Calculated properties

## Ga1.75Y0.25Se3 [Cc], random alloy
HSE06 results
remark: The cell didn't keep the structure that is given, since its atoms moved up to 1.1 Å from their sites, so its values are those of a distorted form
Ec(k ≈ (0.36, 1, −0.37)) − E_VBM: 2.44 eV
band gap to the lowest conduction band at (0.5, 0.5, −0.5) on the Brillouin zone boundary: 2.70 eV

## HfxZr1−xO2 (x = 0.375) [Pbca, orthorhombic], random-alloy phase
HSE06 results
Ec(k ≈ (0.37, 0, 0)) − E_VBM: 5.54 eV

## Ag1.5Cu1.5PS4 [Pmn21], random alloy
HSE06 results
Ec(k ≈ (0, 0, 0.4)) − E_VBM: 2.61 eV

## Zr0.1Hf0.9O2 [P21/c], random alloy
HSE06 results
Ec(k ≈ (0.45, 0, 0.14)) − E_VBM: 5.60 eV

## GaTe1−xSx (x = 0.636) [P6_3/mmc, hexagonal], random-alloy phase
HSE06 results
K-point conduction-band edge measured from the valence-band top: 2.15 eV

## WxMo1−xS2 (x = 0.619) [P6_3/mmc, hexagonal], random-alloy phase
HSE06 results
K-point conduction-band edge measured from the valence-band top: 1.58 eV

## Cu2Zn0.875Mg0.125SiS4 [Pmn2_1, orthorhombic], random-alloy phase
HSE06 results
Ec(k ≈ (0, 0, 0.4)) − E_VBM: 3.04 eV
Ec(k ≈ (0, 0, 0.22)) − E_VBM: 3.06 eV

## ZnGexSi1−xAs2 (x = 0.5) [I-42d, tetragonal], random-alloy phase
HSE06 results
band gap to the lowest conduction band at (0.5, 0.5, 0) on the Brillouin zone boundary: 1.59 eV
Ec(k ≈ (0.07, 0, 1)) − E_VBM: 1.79 eV

## LaxY1−xVO4 (x = 0.5) [I4_1/amd, tetragonal], random-alloy phase
HSE06 results
Ec(k ≈ (0, 0, 0.19)) − E_VBM: 4.65 eV

## HfxZr1−xS2 (x = 0.257) [P-3m1, trigonal], random-alloy phase
HSE06 results
separation between the VBM and the conduction-band M valley: 1.85 eV
Ec(k ≈ (0, 0.29, 0.26)) − E_VBM: 2.05 eV

## Cu2ZnGe0.375Sn0.625S4 [I-42m, tetragonal], random-alloy phase
HSE06 results
band gap to the lowest conduction band at (0.5, 0.5, 0) on the Brillouin zone boundary: 1.66 eV

## Ta0.25Nb0.75ON [P21/c], random alloy
HSE06 results
gap from the valence-band maximum to the Γ-point conduction-band edge: 2.93 eV
Ec(k ≈ (0.42, 0.15, 0.4)) − E_VBM: 3.14 eV

## CuAl0.633Sc0.367O2 [R-3m], random alloy
HSE06 results
band gap to the lowest conduction band at (0.5, 0, 0.5) on the Brillouin zone boundary: 3.64 eV
Ec(k ≈ (0.46, 0, 1.02)) − E_VBM: 3.65 eV

## AgInxRh1−xO2 (x = 0.233) [R-3m, rhombohedral], random-alloy phase
HSE06 results
Ec(k ≈ (0, 0.31, 0.95)) − E_VBM: 2.51 eV

## LiNbxTa1−xO3 (x = 0.5) [R3c, rhombohedral], random-alloy phase
HSE06 results
Ec(k ≈ (0.23, 0.38, 1)) − E_VBM: 5.16 eV
band gap to the lowest conduction band at (0, 0.5, 1) on the Brillouin zone boundary: 5.17 eV
Ec(k ≈ (0, 0.12, 0.01)) − E_VBM: 5.17 eV
Ec(k ≈ (0.26, 0.27, 0.64)) − E_VBM: 5.21 eV
Ec(k ≈ (0.23, 0.13, 0.13)) − E_VBM: 5.29 eV

## Cu3Sb0.375As0.625S4 [I-42m, tetragonal], random-alloy phase
HSE06 results
band gap to the lowest conduction band at (0.5, 0.5, 0.5) on the Brillouin zone boundary: 0.87 eV

## GaTe1−xSx (x = 0.886) [P6_3/mmc, hexagonal], random-alloy phase
HSE06 results
remark: The cell didn't keep the structure that is given, since the atoms of one kind of site moved 0.13 Å together, so its values are those of a distorted form
K-point conduction-band edge measured from the valence-band top: 2.42 eV

## CaxSr1−xMoO4 (x = 0.65) [I4_1/a, tetragonal], random-alloy phase
HSE06 results
Ec(k ≈ (0.35, 0.54, 0)) − E_VBM: 5.29 eV

## HfxZr1−xO2 (x = 0.25) [Pbca, orthorhombic], random-alloy phase
HSE06 results
Ec(k ≈ (0.37, 0, 0)) − E_VBM: 5.49 eV

## Si0.373Ge0.627 [Fd-3m], random alloy
HSE06 results
L-point conduction-band edge relative to the valence-band top: 1.26 eV

## BaAgBi1−xPx (x = 0.267) [P6_3/mmc, hexagonal], random-alloy phase
HSE06 results
separation between the VBM and the conduction-band M valley: 0.47 eV

## HfxTi1−xS3 (x = 0.233) [P2_1/m, monoclinic], random-alloy phase
HSE06 results
Ec(k ≈ (0.2, 0, −0.05)) − E_VBM: 1.49 eV
band gap to the lowest conduction band at (0.5, 0, −0.5) on the Brillouin zone boundary: 1.58 eV
band gap to the lowest conduction band at (0.5, 0, 0) on the Brillouin zone boundary: 1.67 eV

## W(S1−xSex)2 (x = 0.625) [P6_3/mmc, hexagonal], random-alloy phase
HSE06 results
K-point conduction-band edge measured from the valence-band top: 1.73 eV

## (BixIn1−x)2Se3 (x = 0.75) [R-3m, rhombohedral], random-alloy phase
HSE06 results
band gap to the lowest conduction band at (0.5, 0, 0.5) on the Brillouin zone boundary: 1.86 eV

## Sr2Mg0.5Ca0.5WO6 [I4/m, tetragonal], random-alloy phase
HSE06 results
remark: The cell didn't keep the structure that is given, since the atoms of one kind of site moved 0.32 Å together, so its values are those of a distorted form
band gap to the lowest conduction band at (0, 0, 1) on the Brillouin zone boundary: 4.61 eV
Ec(k ≈ (0.32, 0.34, 0)) − E_VBM: 4.63 eV
Ec(k ≈ (0.17, 0.17, 0)) − E_VBM: 4.74 eV
gap from the valence-band maximum to the Γ-point conduction-band edge: 4.77 eV

## CuBS1.781Se0.219 [I-42d], random alloy
HSE06 results
Ec(k ≈ (0.23, 0, 1)) − E_VBM: 2.97 eV

## CuAlxGa1−xS2 (x = 0.875) [I-42d, tetragonal], random-alloy phase
HSE06 results
band gap to the lowest conduction band at (0, 0, 1) on the Brillouin zone boundary: 3.27 eV

## MgxCa1−xCN2 (x = 0.733) [R-3m, rhombohedral], random-alloy phase
HSE06 results
gap from the valence-band maximum to the Γ-point conduction-band edge: 5.18 eV
Ec(k ≈ (0.46, 0, 0.84)) − E_VBM: 5.27 eV

## Pt(Se1−xSx)2 (x = 0.257) [P-3m1, trigonal], random-alloy phase
HSE06 results
Ec(k ≈ (0.28, 0.33, 0.05)) − E_VBM: 0.57 eV
Ec(k ≈ (0.11, 0.17, 0.45)) − E_VBM: 0.65 eV

## Hf(S1−xSex)2 (x = 0.111) [P-3m1, trigonal], random-alloy phase
HSE06 results
separation between the VBM and the conduction-band M valley: 1.87 eV
Ec(k ≈ (0, 0.29, 0.26)) − E_VBM: 2.11 eV

## PtSeS [P-3m1, trigonal], random-alloy phase
HSE06 results
Ec(k ≈ (0.28, 0.33, 0.05)) − E_VBM: 0.86 eV
Ec(k ≈ (0.11, 0.17, 0.45)) − E_VBM: 0.94 eV

## Y2.167Sc3.833WO12 [R-3], random alloy
HSE06 results
Ec(k ≈ (0.33, 0.5, 0.05)) − E_VBM: 4.79 eV
Ec(k ≈ (0.53, 0.27, 0.07)) − E_VBM: 4.79 eV
band gap to the lowest conduction band at (0, 1, 0.5) on the Brillouin zone boundary: 4.83 eV
Ec(k ≈ (0.47, −0.4, 0.17)) − E_VBM: 4.90 eV